Computed values

crystal  symmetry  case  functional  remark  result
InGaZnO$_4$ in the amorphous phase  -  In atom (bonded to 5 O; 3.46 Å from the defect) at interstitial H (charge -1; as a hydroxyl; nearest metals Zn at 2.6 Å, Zn at 2.7 Å, In at 2.7 Å, Ga at 3.1 Å and Ga at 3.3 Å)  r2SCAN  not checked against measurements; a learned potential made the glass; metals trap two of the electrons, and in HSE06 such forms are almost never as stable as charge +1; includes a lasting rearrangement of the glass; without the cell's charged background, about 0.2 eV higher per unit of positive charge; with the core hole its sign may differ  In 1s binding energy shift without final-state effects, relative to the In average in the defect-free film 0.36 eV; initial-state chemical shift of the In 1s XPS binding energy from the same atom's defect-free value 0.13 eV
Si(OEt)4 adsorbed on Si(100)-(2×1), with one NH2 and one H on each dimer, and every NH2 on the same side of the row  -  intact molecule, surface coverage 0.85 nm^-2  RPBE-D3//r2SCAN+rVV10  not checked against measurements  E$_{ads}$ (negative for stable adsorption) -0.76 eV
free-standing monolayer h-BN hosting O at one B site beside one missing N atom  -  -  r2SCAN+rVV10  the same atoms are lower as another defect; the conduction band edge is a weakly bound state; such values missed their lab check  transition level ε(0/+) measured down from the CBM 5.46 eV; transition level ε(−/0) measured down from the CBM 0.90 eV
amorphous phase of VSi$_2$  -  amorphized by a melt-quench cycle  PBEsol  not fully relaxed; a learned potential made the glass  mass-to-volume ratio m/V 4.35 g/cc; volume change from the P6222 crystal with as many atoms (uncertain by 0.5 points or more) 9.3 %
lone molybdenum adatom at a close-packed step on Mo(110) whose edge has magnesium in every second site  -  -  transition-state theory on r2SCAN+rVV10  this method missed its lab check on barriers; the adatom is metastable, as it's lower once it enters or rearranges the surface; the slab's magnetism may be an artefact; the added element's arrangement is assumed; the prefactor is assumed, and may be tenfold off  exchange rate per path for step descent at 25 °C 990 s⁻¹; exchange rate per path for step descent at 100 °C 72000 s⁻¹; exchange rate per path for step descent at 250 °C 9.7e+06 s⁻¹; exchange rate per path for step descent at 400 °C 1.5e+08 s⁻¹
CH$_3$* → CH$_2$* + H* on Al/Ni-terminated NiAl(110)  -  -  harmonic transition-state theory on optB88-vdW//rev-vdW-DF2  the same calculation in rev-vdW-DF2 missed its lab check on barriers  log10 of the rate constant of the forward reaction in s⁻¹ at 200 °C 4.6; log10 of the rate constant of the forward reaction in s⁻¹ at 300 °C 6.1; log10 of the rate constant of the forward reaction in s⁻¹ at 400 °C 7.2; log10(k$_{rev}$/s⁻¹) at 300 °C, per site at unit coverages 8.6
amorphous SiO$_2$ surface model (OH coverage = 4.1 nm⁻²)  -  band of the torsion of OH bonded to Si (one mode per cell) at the reacting site before the step O-H* + O-Hf(NEtMe)3* → (O)2Hf(NEtMe)2* + HNEtMe (earlier: Hf(NEtMe)4 binds at O-H and loses NEtMe as HNEtMe), in-plane cell area of 1.5 nm²  rev-vdW-DF2  not checked against measurements; one small patch, and a learned potential made the glass  infrared intensity per cell for polarization perpendicular to the surface 0.4 km/mol
Ru$_2$Si  Pnma, no. 62  $\mathrm{V_{Ru}}$  RPBE + transition-state theory with r2SCAN vibrations  the same calculation in r2SCAN missed its lab check on diffusion in compounds  log10(D$_{defect}$,c / cm² s⁻¹) at 300 °C -16.1
MgO  Fm-3m  recoiling O atom, bonded to 6 Mg, 184-atom cell at 0 K, kicked about 3° off [111], 53° from pointing at a bonded neighbour, on a line that passes 0.2 Å from the Mg atom 3.6 Å ahead, one trajectory after a recoil of 67.5 eV  r2SCAN molecular dynamics  -  residual Mg vacancy count 0.00; residual O vacancy count 1; final count of defect atoms (interstitials + shifted atoms + antisites) 2; number of atoms relocated to another lattice site of their own species 1; final distance of the primary recoil atom from its original lattice site 2.9 Å
free-standing HfO$_2$ slab (parent phase: polar orthorhombic Pca21, orientation: (011), cation layers: 8)  -  polar c axis, 1 × (3 O → 2 N) per 37 Å² cell on each surface  r2SCAN+rVV10  not checked against measurements  energy of the parent bulk crystal relative to the bulk monoclinic (P21/c) phase 44.8 meV per cation; difference in vacuum energy level, positively poled face minus negatively poled face -1.16 eV
SrBi$_3$  Pm-3m, no. 221  r2SCAN lattice parameters and atomic positions  HSE06 + Boltzmann transport with a constant mean free path  not checked against measurements; without dispersion, so weakly bound layers or chains may lie too far apart  orbital magnetoresistance with the field perpendicular to the current (three-axis average, field × mean free path = 100 T nm) 1.6 %; orbital magnetoresistance with the field perpendicular to the current (three-axis average, field × mean free path = 1000 T nm) 40 %; orbital Δρ/ρ (B ∥ I, three-axis average, Bℓ = 100 T nm) 0.70 %; orbital Δρ/ρ (B ∥ I, three-axis average, Bℓ = 1000 T nm) 12 %
amorphous Al2O3  -  one H2 molecule, at one cell's lowest site, centred 2.56 Å from the nearest atom of the undisturbed glass, closest contact H to O 2.28 Å  PBE0-D3(BJ) on r2SCAN+rVV10 geometries  not checked against measurements; a learned potential made the glass  binding energy of the dissolved species in the host (free gas as zero, negative if bound) 0.03 eV
gas-phase ligand exchange Cu(dmap)2 + SiH2Cl2 → Cu(dmap)Cl + SiH2ClOCH(CH2N(CH3)2)(CH3)  -  dmap: 1-dimethylamino-2-propoxide  ωB97X-D3(BJ)  -  ΔS of reaction at 1 bar and 298 K 27.6 J/(mol K); zero-point vibrational energy contribution to the heat of reaction 4.9 kJ/mol
gaseous SiF(OSiH3)  -  name: fluoro(siloxo)silicon  ωB97X-D3(BJ)  -  zero-point vibrational energy 0.893 eV; lowest harmonic wavenumber ν̃_min 77 cm^-1; highest vibrational frequency in the harmonic approximation 2276 cm^-1
Σ31 (7-32)[11-2] symmetric tilt grain boundary in rock-salt TiN  -  -  LAK + Landauer transport  the same calculation in r2SCAN missed its lab check on pure metals' clean boundaries  resistance-area product 1.71 fΩ m²; average reflection probability R 68.0 %; G/A (Landauer) 0.3988 ×10¹⁵ S/m²
beryllium-substituted zincblende Al$_{0.67}$Sc$_{0.33}$N with a cation-site dopant fraction of 6.25% balanced by vacancies at 2.08% of the nitrogen positions  -  zero stress, one Al$_{29}$Sc$_{16}$Be$_3$N$_{47}$ special quasirandom structure (SQS)  r2SCAN  not checked against measurements  energy referenced to the wurtzite polymorph 112.1 meV per formula unit
Ga$_2$O$_3$ in the amorphous phase  -  O atom (bonded to 3 Ga; 3.16 Å from the defect) at interstitial H (charge +1; as a hydroxyl; nearest metals Ga at 2.4 Å, Ga at 2.5 Å, Ga at 2.8 Å, Ga at 3.3 Å and Ga at 3.3 Å)  r2SCAN  such values missed their lab check; a learned potential made the glass; includes a lasting rearrangement of the glass  nuclear quadrupole coupling constant C_Q of ¹⁷O 4.91 MHz; electric field gradient asymmetry parameter 0.70
clean Rh(111)  -  C atom (bonded to H and 2 C) of intact adsorbed MgCp2, surface concentration Γ = 1.01 nm⁻²  r2SCAN ΔSCF on r2SCAN+rVV10 geometries  its lab check passed, but had no case like this; partly dissociated, with a bond stretched by over 18%; at best metastable, as a reacted form is lower  E$_B$(C 1s) (E$_F$ = 0, calibrated to one experimental line) 283.98 eV
gas-phase dissociative ionization e⁻ + AlH(OMe) → AlH + OCH3⁺ (rearranged) + 2 e⁻  -  -  ωB97M-V//ωB97X-D3(BJ)  not checked against measurements  minimum energy thermochemically required for the reaction at 0 K 10.41 eV
bare RuAl(110) surface  -  reacted thiophene (rearranged), surface concentration Γ = 1.00 nm⁻²  r2SCAN on r2SCAN+rVV10 geometries  other products may be lower  surface work function in the presence of the adsorbate 4.16 eV
surface reaction Ru(cyclo[CCH$_2$CH$_2$CHCHCH$_2$CH$_2$CH])(CO)$_3$_ads → Ru(CO)$_3$_ads + cyclo[CCH$_2$CH$_2$CHCHCH$_2$CH$_2$CH]_ads on Ru(0001)  -  -  optB88-vdW//rev-vdW-DF2  the same calculation in rev-vdW-DF2 missed its lab check; a ligand is bound by another atom than usual; the saddle is mainly another motion than the bond's breaking  forward activation barrier from the adsorbed reactant 0.05 eV
monolayer MoS$_2$ with 5.7 S per nm² replaced by Cl  -  removal of one surface atom as SCl2(g), surface area of 1.40 nm² per cell  RPBE//r2SCAN+rVV10  not checked against measurements; a rebuilt layer, which a real surface needn't reach; an upper bound  energy of removal at the most favourable site found, using surface ligands where any are needed 5.40 eV
a 4-atom Rh cluster on monolayer WS2  -  lowest form found, unreacted with the surface  rev-vdW-DF2  the same calculation in r2SCAN+rVV10 missed its lab check  binding energy per atom relative to isolated adatoms (positive = bound) 0.79 eV; dissociation energy for loss of one atom as an isolated adatom 1.48 eV; energy per atom relative to the bulk metal 2.33 eV; cohesive energy per atom of the adsorbed cluster, including its bonding to the surface, vs. free atoms (positive = bound) 3.78 eV; energy cost of dividing into two surface-bound clusters with 2 and 2 atoms 1.68 eV
gas-phase ion-pair dissociation e⁻ + MoBr(CO)₂ → Mo(CO)₂⁺ + Br⁻ + e⁻  -  -  B2GP-PLYP-D3(BJ)//ωB97X-D3(BJ)  not checked against measurements; a ground state's spin is unsure  minimum energy thermochemically required for the reaction at 0 K 7.52 eV